{"formula": "Co", "sg": "P63/mmc", "case": "cleavage through a sheet of Li on Co sites in the (0001) plane, 4.78 Li per nm² or 1 per 4 primitive cells of the plane, neutral cell, cut between atomic planes 1.98 Å apart", "xc": "PBEsol", "maximum local magnetic moment at a rigid opening of 2.2 Å [μ_B]": 1.76, "maximum local magnetic moment at large rigid separation [μ_B]": 1.75}